{"compound": "H at the Rh(111)/TiN(001) coincidence interface", "system": "one solute atom per 1.00 nm², matched at 16:11 surface cells, rotated by 4.3°, TiN strained by 2.4% and -0.8%", "method": "r2SCAN", "remark": "not checked against measurements; an idealized interface, with no sites tried inside the TiN; the host has moments that may be an artifact", "free surface segregation energy, bulk Rh interstitial site → TiN fracture surface (negative when surface-bound) [eV]": -0.05}
{"compound": "hydrogen segregated at the Rh(111)∥N-terminated wz-AlN(0001̄) coincidence interface", "system": "one solute atom per 0.75 nm², matched at 4:3 surface cells, rotated by 30°, AlN strained by -0.1% and -0.1%", "method": "r2SCAN", "remark": "not checked against measurements; an idealized interface, with no sites tried inside the AlN", "free surface segregation energy, bulk Rh interstitial site → Rh fracture surface (negative when surface-bound) [eV]": -0.86}